Simulation summary

Cd4CBr4 (space group I4/mmm) was studied in r²SCAN, where its V/N equals 21.9 Å³ per atom. rutile tin(IV) oxide (+1.5% equibiaxial strain in (001)) was studied in PW91, where its energy relative to the unstrained structure equals 4.257 meV per atom and its ⟨σ∥⟩ (tension positive) equals 3.396 GPa. BaZnOS (barium zinc oxysulfide) (space group Cmcm) was studied in r²SCAN (remark: without LO-TO splitting), where its highest optical phonon frequency at Γ equals 609 cm-1. Within MACE-MPA-0+D3(BJ) (machine-learned potential), AlB7N8 (space group Cmm2) (uniaxial strain ε = -1% along [100]) (remark: doubtful: it relaxed to a cell whose proportions differ from the given one's by over 8%) is found to have an energy relative to the unstrained structure of 1.605 meV per atom and a tension-positive uniaxial stress of -4.973 GPa.